Computed values

## amorphous Ge2As3Se5
DD-PBE0 on r2SCAN+rVV10 cells results
remark: a learned potential made the glass
calculated E_LUMO − E_HOMO, including tail states: 1.85 eV

## amorphous In_5W_1O_x
DD-RSH-CAM (Thomas-Fermi range) results
remark: a learned potential made the glass; not checked against measurements; this method's gaps are too wide, to judge by measurements on In-Ga-Zn oxides; larger cells give narrower gaps
calculated band gap counting localized tail states as band states: 4.32 eV

## amorphous In_1Zn_2O_x
HSE06 hybrid DFT results
remark: a learned potential made the glass; this method's gaps are too narrow, to judge by measurements; larger cells give narrower gaps
calculated band gap counting localized tail states as band states: 2.04 eV

## amorphous MgAl2O4
DD-PBE0 on r2SCAN+rVV10 cells results
remark: a learned potential made the glass
calculated E_LUMO − E_HOMO, including tail states: 7.17 eV

## silicon-rich hydrogenated amorphous silicon nitride (SiN:H) with 13% H
r2SCAN on r2SCAN+rVV10 cells results
remark: the glass is a bond-switching model
calculated E_LUMO − E_HOMO, including tail states: 2.62 eV

## amorphous In_5Sn_1O_x
HISS results
remark: a learned potential made the glass; not checked against measurements; larger cells give narrower gaps
calculated band gap counting localized tail states as band states: 2.85 eV

## amorphous GeS2
HSE06 on r2SCAN+rVV10 cells results
remark: a learned potential made the glass
calculated E_LUMO − E_HOMO, including tail states: 2.33 eV

## a-In-Ga-Zn-O with an In:Ga:Zn atomic ratio of 3:1:2
DD-PBE0 results
remark: a learned potential made the glass; larger cells give narrower gaps
calculated band gap counting localized tail states as band states: 2.98 eV

## amorphous In_2Zn_1O_x
HSE06 hybrid DFT results
remark: a learned potential made the glass; this method's gaps are too narrow, to judge by measurements; larger cells give narrower gaps
calculated band gap counting localized tail states as band states: 1.90 eV

## amorphous In_1Zn_1O_x
DD-RSH-CAM (Thomas-Fermi range) results
remark: a learned potential made the glass; this method's gaps are too wide, to judge by measurements; larger cells give narrower gaps
calculated band gap counting localized tail states as band states: 3.46 eV

## a-In-Ga-Zn-O with an In:Ga:Zn atomic ratio of 2:2:1
DD-RSH-CAM (Thomas-Fermi range) results
remark: a learned potential made the glass; this method's gaps are too wide, to judge by measurements; larger cells give narrower gaps
calculated band gap counting localized tail states as band states: 4.27 eV

## phosphosilicate glass with one P to eight Si
DD-PBE0 on r2SCAN+rVV10 cells results
remark: the glass is a bond-switching model
calculated E_LUMO − E_HOMO, including tail states: 10.04 eV

## a-In-Ga-Zn-O with an In:Ga:Zn atomic ratio of 10:1:1
DD-RSH-CAM (Thomas-Fermi range) results
remark: a learned potential made the glass; this method's gaps are too wide, to judge by measurements; larger cells give narrower gaps
calculated band gap counting localized tail states as band states: 3.49 eV

## borosilicate glass with four B to 15 Si
r2SCAN+rVV10 results
remark: the glass is a bond-switching model
calculated E_LUMO − E_HOMO, including tail states: 6.22 eV

## amorphous ZrO2
r2SCAN+rVV10 results
remark: a learned potential made the glass
calculated E_LUMO − E_HOMO, including tail states: 4.09 eV

## amorphous In-Si oxide (In:Si = 5:1)
r2SCAN meta-GGA results
remark: a learned potential made the glass; not checked against measurements; this method's gaps are too narrow, to judge by measurements on In-Ga-Zn oxides; larger cells give narrower gaps
calculated band gap counting localized tail states as band states: 1.38 eV